According to PET-OMat-S (machine-learned potential), MgScPt (Cmcm, orthorhombic) (biaxially strained by -1.5% in the (001) plane) has an energy relative to the unstrained structure of 4.568 meV/atom and a direction-averaged in-plane stress σip (positive for tension) of -2.577 GPa. At the r2SCAN level, Au4Cu (I4/mmm, tetragonal) shows a cell parameter a of 2.925 Å, a c lattice constant of 19.10 Å, a crystallographic density Dx of 17.30 g/cc and a mean nearest-neighbor separation of 2.764 Å. At the AM05 level, CaLaPS (R3m, rhombohedral) shows a volume of 25 A^3/atom. According to AM05, Ti2Te (P63/mmc) has a mean density of states in a window of roughly ±0.2 eV centred on EF of 0.721 states/eV per atom. According to PET-OMAD-S (machine-learned potential), D022 TiAl3 (I4/mmm) has a bulk modulus B of 100 GPa. In experiments on it, the bulk modulus is 105.6 GPa (tI8, polycrystal, average of single-crystal constants). According to r2SCAN, Na4ZnSb2 (R-3m, rhombohedral) has a heat of formation of -0.5 eV/atom. According to HSE06, Ba4AsSe2Br (P2/m, monoclinic) (at the lattice parameters of Ba4AsSe2Cl) has a calculated band gap of 1.1 eV. According to PBEsol, ScRhTe (F-43m) (+2.25% biaxial strain in the (001) plane, other dimensions held) has an energy relative to the unstrained structure of 17.05 meV/atom and a direction-averaged in-plane stress σip (positive for tension) of 5.611 GPa. At the rev-vdW-DF2 level, TaNbMo2C3 (R3m) (remark: doubtful: it includes the strain energy of another functional's geometry) shows a heat of formation of -0.3 eV/atom. At the r2SCAN level, Ni5GeSi (P4/mmm, tetragonal) shows a mean density of states in a window of roughly ±0.2 eV centred on EF of 0.257 states/eV per atom. At the r2SCAN level, Co2PtPdSi2 (P4mm, tetragonal) (under uniaxial strain of +2.25% in the [110] direction, other dimensions fixed) shows a mean density of states in a window of roughly ±0.2 eV centred on EF of 0.698 states/eV per atom, an energy relative to the unstrained structure of 6.160 meV/atom and a uniaxial stress (tension positive) of 6.794 GPa. At the PBEsol level, Al3PAsSb (C222, orthorhombic) shows an electron effective mass of 0.31 m_e. At the PBEsol level, BaAg2GaGe (I-4m2) shows an elastic stiffness coefficient c33 of 79.95 GPa, an elastic stiffness coefficient c44 of 27.66 GPa, a Drude plasma energy ħω_p averaged over directions of 5.117 eV, a free-carrier plasma energy in the ab plane of 5.811 eV, a c-axis Drude plasma frequency of 3.318 eV and an orientationally averaged ρλ figure of merit of 13.21 10⁻¹⁶ Ω m². At the G0W0+BSE level, B4 magnesium selenide (biaxially strained by +1% in the (0001) plane) shows a refractive index at λ = 589 nm from the Bethe–Salpeter equation of 2.216. Experimentally, unstrained MgSe (rock salt, Fm-3m) has a refractive index of 2.44 (at 589 nm). According to r2SCAN, InAl4N5 (Imm2) has a shear modulus (VRH average) of 112.6 GPa, a Hill Young's modulus EH of 283.3 GPa, a Poisson's ratio (Hill) of 0.258, a calculated Vickers hardness (empirical relation) of 17.01 GPa and a longitudinal wave speed cL in a polycrystal of 8.952 km/s. At the LMBJ level, Li2RaGeSe4 (I-42m) shows an electron effective mass of 0.52 m_e.